{"compound": "Sn3Te5Zn2", "space_group": "R-3m", "system": "under 6 GPa pressure", "method": "DFT-r2SCAN", "calculated band gap [eV]": 0.00}
{"compound": "HfPt3Si4", "space_group": "Pm", "system": "lattice fixed to that of HfNi3Si4", "method": "DFT (LDA)", "calculated band gap [eV]": 0.00}
{"compound": "BaO4Sr", "space_group": "C2/m", "system": "under 16 GPa pressure", "method": "DFT-HSE06", "calculated band gap [eV]": 4.12}
{"compound": "FeHSn", "space_group": "Pmma", "method": "rVV10", "calculated band gap [eV]": 0.00}
{"compound": "Ag4AuCuNb2Te8", "space_group": "I-4m2", "system": "under 1.5 GPa pressure", "method": "optB88-vdW", "calculated band gap [eV]": 1.00}
{"compound": "K2BaMnV2O8", "space_group": "P-3m1", "method": "DFT-HSE06", "calculated band gap [eV]": 4.26}
{"compound": "Al2SSe2", "space_group": "I4_1md", "system": "under 2 GPa pressure", "method": "DFT-HSE06", "calculated band gap [eV]": 3.42}
{"compound": "AlCo2Cu", "space_group": "P4mm", "method": "DFT (LDA)", "calculated band gap [eV]": 0.00}
{"compound": "Bi3In3Te8Zr", "space_group": "R-3m", "method": "r2SCANh", "calculated band gap [eV]": 0.45}
{"compound": "AlAs2Ga3P2", "space_group": "Fmm2", "system": "+1.5% (100) biaxial strain", "method": "DFT-PBEsol", "calculated band gap [eV]": 0.96}
{"compound": "MnNi4Pt3", "space_group": "P4/mmm", "system": "+0.5% (001) biaxial strain", "method": "DFT-PBEsol", "remark": "not the ground state", "calculated band gap [eV]": 0.00}
{"compound": "K8Li3NaSb4", "space_group": "Imm2", "method": "evGW0@PBEsol", "calculated band gap [eV]": 1.21}